DFT results

Q: What does DFT (r2SCAN) give for UCrB4 (Pbam)?
A: The energy given off in reacting with ice is 2.41 eV per molecule.

Task: estimate the DFT (r2SCAN) result for NaCo₂O₃(OH) (No. 11) (non-spin-polarized).
Answer: formation energy -1.42 eV/atom

Task: estimate the an optimally tuned hybrid (PBE-based) result for the barium mercury oxide BaHgO₂ (No. 194).
Answer: tuned share of exact exchange at short range 23.8 % and spread of the Wannier function that it's tuned on 1.63 Å²

Task: estimate the DFT (r2SCAN) result for the rubidium barium gadolinium hydride RbBaGdH₆ (No. 4).
Answer: net magnetic moment 0.00 μB/atom

Task: estimate the r²SCAN+rVV10 result for KGe₃AsS₅ (No. 1).
Answer: formation energy -0.52 eV/atom

Q: What does DFT-PBEsol give for the radium rhodium oxide Ra₇Rh₂O₁₁ (No. 139)?
A: The volume is 17.9 Å³/atom.

Q: What does r²SCAN+U give for CuMn2F6 (Pbcn)?
A: The density is 4.34 g/cm³ and the energy above competing phases is 21 meV/atom.

Task: estimate the r²SCAN+rVV10 result for KFe2F6 (P-31m).
Answer: density 3.20 g/cm³, cohesive energy 4.47 eV/atom and states at Fermi level 0.74 per eV per atom

Q: What does r²SCAN+rVV10 give for the osmium chloride OsCl₄ (No. 139)?
A: The net magnetic moment is 0.00 μB/atom.

Q: What does r²SCAN with spin-orbit coupling give for Hg2CdZnTe4 (I-42m)?
A: The spin splitting at the valence edge in r2SCAN is 1 meV, the Rashba coefficient of the valence edge in r2SCAN is 0.29 eV Å, the spin splitting at the conduction edge in r2SCAN is 0.000 meV, the Rashba coefficient of the conduction edge in r2SCAN is 0.18 eV Å and the share of the conduction edge's spins on one axis in r2SCAN is 50 %.

As measured, CuSbS2 (Pnma) has a density of 4.98 g/cm³ (orthorhombic).
Task: estimate the DFT (r2SCAN) result for chalcostibite CuSbS₂.
Answer: density 4.93 g/cm³, energy above competing phases 7 meV/atom and cohesive energy 3.41 eV/atom

Task: estimate the hybrid DFT (HSE06) result for double perovskite Sr2AlTaO6 (Fm-3m).
Answer: computed band gap 5.27 eV

Q: What does DFT (r2SCAN) give for the sodium lanthanum germanide NaLaGe (No. 62)?
A: The formation energy is -0.58 eV/atom.

Task: estimate the diffusion Monte Carlo on cohesion (with LDA's fixed nodes) result for Cs2IBr (R-3m).
Answer: cohesive energy by diffusion Monte Carlo 3.04 eV per atom

Task: estimate the DFT-PBE result for K2TiTe3 (Cmc21).
Answer: net magnetic moment 0.00 μB/atom

Task: estimate the DFT-PBE result for the magnesium gallium bromide MgGa₂Br₄ (No. 227).
Answer: formation energy -0.91 eV/atom

Q: What does r²SCAN+rVV10 give for Rb3TiCl4F2 (I4/mmm)?
A: The formation energy is -2.61 eV/atom.

Q: What does PBE+U give for the cesium manganese fluoride Cs₂MnF₅ (No. 36) (remark: the magnetic order is undecided)?
A: The net magnetic moment is 0.50 μB/atom.

Q: What does DFT (r2SCAN) give for Ru₈B₇P (No. 38)?
A: The volume is 10.5 Å³/atom.

Q: What does r²SCAN+rVV10 give for chalcopyrite AgInTe₂?
A: The shear modulus is 14 GPa and the Young's modulus is 37 GPa.

Q: What does DFT (r2SCAN) give for LiNbSiO5 (Cc)?
A: The net magnetic moment is 0.00 μB/atom.

Q: What does r²SCAN+U give for LiMnVO₄F (No. 2)?
A: The density is 3.40 g/cm³ and the energy above competing phases is 23 meV/atom.

When RbCoCl3 (phase not stated) is measured, the Néel temperature is 28 K (upper transition, to partly ordered 3D phase).
Task: estimate the r²SCAN linear response, Monte Carlo result for the rubidium cobalt chloride RbCoCl₃ (No. 123).
Answer: Néel temperature by linear response 338 K

Task: estimate the r²SCAN+rVV10 result for RbKBe₂V₂O₈ (No. 164).
Answer: net magnetic moment 0.00 μB/atom

Task: estimate the DFT (r2SCAN) result for ZnCo2O3 (Cc).
Answer: largest atomic moment 2.35 μB, magnetisation 0.00 T and lead of parallel spins over the best other order -52 meV per magnetic atom

Task: estimate the DFT (r2SCAN) result for the iron cobalt silicide Fe₂Co₂Si (No. 166).
Answer: lead of parallel spins with both orders on one structure 165.0 meV per magnetic atom, change of the lead of parallel spins for each 1% more volume -1.72 meV per magnetic atom, excess volume of parallel spins over the opposed order -0.98 % and size of the moments with parallel spins over that in the opposed order 1.00

Task: estimate the r²SCAN+rVV10 result for KSeH (No. 11).
Answer: net magnetic moment 0.00 μB/atom

Q: What does r²SCAN+U give for the potassium lithium nickel oxide KLiNi₂O₄ (No. 12)?
A: The largest atomic moment is 1.00 μB, the magnetisation is 0.00 T and the lead of parallel spins over the best other order is -6 meV per magnetic atom.

Task: estimate the r²SCAN+rVV10 result for the potassium lithium cadmium sulfide K₈Li₈Cd₃S₁₁ (No. 160).
Answer: density 2.59 g/cm³, energy above competing phases 33 meV/atom and cohesive energy 3.24 eV/atom

Task: estimate the hybrid DFT (HSE06) result for Lu₂AuS₂F₃ (No. 166).
Answer: volume 19.5 Å³/atom

Task: estimate the DFT (r2SCAN) result for NaGeReO₆ (No. 149).
Answer: volume 12.4 Å³/atom

Task: estimate the DFT-PBE result for Hf(TeO₃)₂ (No. 14).
Answer: volume 19.1 Å³/atom